V2Ti6CN3 (space group Cm, #8); PBEsol+DMFT; largest paramagnetic-state d-shell local moment at long times 0.302 Bohr magnetons; highest instantaneous on-site magnetic moment of the d electrons 1.883 Bohr magnetons
Rh2Cr (space group Cmcm, #63); PBEsol+DMFT; largest paramagnetic-state d-shell local moment at long times 0.501 Bohr magnetons; highest instantaneous on-site magnetic moment of the d electrons 2.227 Bohr magnetons; quasiparticle mass enhancement 1/Z 1.345
Co3Al4 (space group R-3m), (0001) surface, 6.4 Å film; PBEsol+DMFT; largest paramagnetic-state d-shell local moment at long times 0.146 Bohr magnetons; highest instantaneous on-site magnetic moment of the d electrons 1.323 Bohr magnetons; quasiparticle mass enhancement 1/Z 1.245
dinickel silicide (Ni2Si) (space group Fm-3m, #225), (1 1 1) facet, 6.1 Å slab; PBEsol+DMFT; largest paramagnetic-state d-shell local moment at long times 0.035 Bohr magnetons; highest instantaneous on-site magnetic moment of the d electrons 0.979 Bohr magnetons; quasiparticle mass enhancement 1/Z 1.231
Ni2Pt3Co(0 1 0) surface (space group Cmmm, #65), 11.4 Å slab; PBEsol+DMFT; largest paramagnetic-state d-shell local moment at long times 1.802 Bohr magnetons; highest instantaneous on-site magnetic moment of the d electrons 1.988 Bohr magnetons
Fe2LaPN(1 0 0) surface (space group Cmcm, #63), 5.6 Å slab; PBEsol+DMFT; largest paramagnetic-state d-shell local moment at long times 1.093 Bohr magnetons; highest instantaneous on-site magnetic moment of the d electrons 2.049 Bohr magnetons; quasiparticle mass enhancement 1/Z 2.329
TiAu2 (space group I4/mmm); PBEsol+DMFT; largest paramagnetic-state d-shell local moment at long times 0.416 Bohr magnetons; highest instantaneous on-site magnetic moment of the d electrons 1.685 Bohr magnetons
Mn3Ta2Ge (space group R-3m, #166), neutral manganese vacancy defect, 24-atom supercell; PBEsol+DMFT; largest paramagnetic-state d-shell local moment at long times 1.274 Bohr magnetons; highest instantaneous on-site magnetic moment of the d electrons 2.382 Bohr magnetons
IrCr5 (space group P4/mmm, #123), neutral iridium vacancy defect, 24-atom supercell; PBEsol+DMFT; largest paramagnetic-state d-shell local moment at long times 0.458 Bohr magnetons; highest instantaneous on-site magnetic moment of the d electrons 2.088 Bohr magnetons
Ir2Nb2Mg (space group P4/mbm, #127), tungsten at the niobium position, 1 out of 12; PBEsol+DMFT; largest paramagnetic-state d-shell local moment at long times 0.132 Bohr magnetons; highest instantaneous on-site magnetic moment of the d electrons 1.742 Bohr magnetons
VBiMnO5 (space group P1, #1), titanium at the vanadium position, 1 out of 4; PBEsol+DMFT; largest paramagnetic-state d-shell local moment at long times 4.821 Bohr magnetons; highest instantaneous on-site magnetic moment of the d electrons 4.839 Bohr magnetons
CoHgC4N4Se4 (space group P1, #1), oxygen at the nitrogen position, 1 out of 8; PBEsol+DMFT; largest paramagnetic-state d-shell local moment at long times 2.752 Bohr magnetons; highest instantaneous on-site magnetic moment of the d electrons 2.818 Bohr magnetons
FeMnTa2 (space group P4/mmm, #123); PBEsol+DMFT; largest paramagnetic-state d-shell local moment at long times 0.723 Bohr magnetons; highest instantaneous on-site magnetic moment of the d electrons 1.812 Bohr magnetons; quasiparticle mass enhancement 1/Z 1.758
pentavanadium trisilicide (V5Si3) (space group P6_3/mcm, #193), chromium at the vanadium position (8-fold site), 1 out of 20; PBEsol+DMFT; largest paramagnetic-state d-shell local moment at long times 0.441 Bohr magnetons; highest instantaneous on-site magnetic moment of the d electrons 1.947 Bohr magnetons
Ta2NbV3N6 (space group P-6), neutral Ta vacancy (site 2 of 2), 36-atom cell; PBEsol+DMFT; largest paramagnetic-state d-shell local moment at long times 0.172 Bohr magnetons; highest instantaneous on-site magnetic moment of the d electrons 1.717 Bohr magnetons
Zn7V (space group Fm-3m, #225), neutral zinc vacancy defect (next to 2 V and 10 Zn), 32-atom supercell; PBEsol+DMFT; largest paramagnetic-state d-shell local moment at long times 1.790 Bohr magnetons; highest instantaneous on-site magnetic moment of the d electrons 2.634 Bohr magnetons